Simulation summary

Task: estimate the DFT-r2SCAN result for CaLa2Ni9 [No. 166].
Answer: absolute value of the nuclear quadrupole coupling constant of lanthanum 14.0 MHz and highest pure quadrupole resonance frequency of lanthanum 3.01 MHz

Task: estimate the DFT-r2SCAN result for HfZrGe [No. 189].
Answer: absolute value of the nuclear quadrupole coupling constant of zirconium 13.8 MHz and highest pure quadrupole resonance frequency of zirconium 3.69 MHz

Q: What does r2SCAN+rVV10 give for CsSrBiBr6 [No. 149]?
A: The absolute value of the nuclear quadrupole coupling constant of strontium is 6.71 MHz, the highest pure quadrupole resonance frequency of strontium is 1.12 MHz, the principal EFG component V_zz at the Bi site is -1.58 ×10²¹ V/m², the Bi quadrupolar asymmetry parameter η_Q is 0.00, the absolute value of the nuclear quadrupole coupling constant of bismuth is 16.1 MHz and the highest pure quadrupole resonance frequency of bismuth is 2.68 MHz.

Q: What does DFT-r2SCAN give for La3IrIn3Si2 [P-62m]?
A: The absolute value of the nuclear quadrupole coupling constant of indium is 289 MHz, the highest pure quadrupole resonance frequency of indium is 47.8 MHz, the principal EFG component V_zz at the Si site is -4.61 ×10²¹ V/m² and the Si quadrupolar asymmetry parameter η_Q is 0.00.

Q: What does DFT-r2SCAN give for ZnIn4Ga [No. 97]?
A: The absolute value of the nuclear quadrupole coupling constant of indium is 26.5 MHz, the highest pure quadrupole resonance frequency of indium is 4.23 MHz, the principal EFG component V_zz at the Ga site is -0.82 ×10²¹ V/m², the Ga quadrupolar asymmetry parameter η_Q is 0.00, the absolute value of the nuclear quadrupole coupling constant of gallium is 3.39 MHz and the highest pure quadrupole resonance frequency of gallium is 1.69 MHz.

Task: estimate the DFT-r2SCAN result for V2Co2Pt [P4/mbm].
Answer: absolute value of the nuclear quadrupole coupling constant of cobalt 53.8 MHz and highest pure quadrupole resonance frequency of cobalt 11.4 MHz

Task: estimate the DFT-r2SCAN result for La2ScAu3Ge4 [P-4m2].
Answer: absolute value of the nuclear quadrupole coupling constant of scandium 5.28 MHz and highest pure quadrupole resonance frequency of scandium 1.13 MHz

Task: estimate the r2SCAN+U result for SrCeO2I [No. 63].
Answer: absolute value of the nuclear quadrupole coupling constant of oxygen 0.615 MHz, highest pure quadrupole resonance frequency of oxygen 0.183 MHz, principal EFG component V_zz at the I site -2.45 ×10²¹ V/m², I quadrupolar asymmetry parameter η_Q 0.12, absolute value of the nuclear quadrupole coupling constant of iodine 40.7 MHz and highest pure quadrupole resonance frequency of iodine 12.2 MHz